Formula & Space group & Case & Theory & Remark & Result \\
\hline
disilicon dinitride oxide & Cmc2$_{1}$, no. 36 & tin at the silicon position (Sn$_\text{Si}$), q = -1, S = 1/2, approximately C1 symmetry & HSE06 & this charge is never the stable one & integrated spin density summed over all N sites 0.29 electrons; integrated spin density summed over all O sites 0.23 electrons; integrated spin density summed over all Si sites 0.03 electrons; integrated spin density summed over all Sn sites 0.44 electrons \\
beta-Si3N4 & P63/m & O on N's site next to P on Si's site, charge -1, spin 1/2, on the N site with 3 Si at a mean 1.73 Å, about C1 symmetry & r2SCAN on HSE06 geometries & this charge is never the stable one & integrated spin density summed over all N sites 0.32 electrons; integrated spin density summed over all O sites 0.00 electrons; integrated spin density summed over all P sites 0.57 electrons; integrated spin density summed over all Si sites 0.11 electrons \\